DFT results

Within r2SCAN, Sc2Fe3Si4 in P21/c is found to have a states at the Fermi level of 0.47 per eV per atom.
Sc3Ru2 in P4/mmm was studied in r2SCAN, where its nearest neighbours (Sc–Ru) equals 2.68 Å and its nearest neighbours (Sc–Sc) equals 3.10 Å.
Ni2BaF6 in P-31m was studied in HSE06, where its calculated band gap equals 6.18 eV.
Within r2SCAN, Ir12CaB6 in R-3m is found to have a states at the Fermi level per eV per atom of its element (Ca 3d) of 0.17, a states at the Fermi level per eV per atom of its element (Ir 5d) of 0.91 and a states at the Fermi level per eV per atom of its element (B 2p) of 0.10.
Within r2SCAN, V4Cr3Fe2 in P-3m1 is found to have a states at the Fermi level of 0.71 per eV per atom.
Within r2SCAN+U+rVV10, Rb2MoI2Cl4 in I4/mmm is found to have a volume of 32.4 Å³/atom.
Within r2SCAN, ScZnGaAl in Pmmm is found to have an interband ε2 (0.5 eV) of 19, an interband ε2 (0.75 eV) of 20, an interband ε2 (1 eV) of 20, an interband ε2 (1.25 eV) of 20, an interband ε2 (1.5 eV) of 22 and an interband ε2 (2 eV) of 32.
Cd2Pd3O8 in R-3m was studied in r2SCAN, where its nearest neighbours (Pd–O) equals 2.01 Å and its nearest neighbours (Cd–O) equals 2.23 Å.
Pt4Sr3As4 in Pmmm was studied in r2SCAN, where its interband ε2 (0.5 eV) equals 41, its interband ε2 (0.75 eV) equals 32, its interband ε2 (1 eV) equals 18, its interband ε2 (1.25 eV) equals 16, its interband ε2 (1.5 eV) equals 17 and its interband ε2 (2 eV) equals 10.
AgBaGe in Pmma was studied in r2SCAN, where its field gradient Vzz (Ge) equals -8.27 ×10²¹ V/m², its field gradient's asymmetry (Ge) equals 0.67, its quadrupole coupling size (Ge) equals 39.2 MHz and its highest NQR line (Ge) equals 6.29 MHz.
Within r2SCAN, Sr3Cu2Al9 in Immm is found to have an interband ε2 (0.5 eV) of 47, an interband ε2 (0.75 eV) of 45, an interband ε2 (1 eV) of 42, an interband ε2 (1.25 eV) of 31, an interband ε2 (1.5 eV) of 22 and an interband ε2 (2 eV) of 23.
Cu2La3Si4 in C2/m was studied in r2SCAN, where its field gradient Vzz (Cu) equals 5.78 ×10²¹ V/m², its field gradient's asymmetry (Cu) equals 0.22, its quadrupole coupling size (Cu) equals 30.8 MHz and its highest NQR line (Cu) equals 15.5 MHz.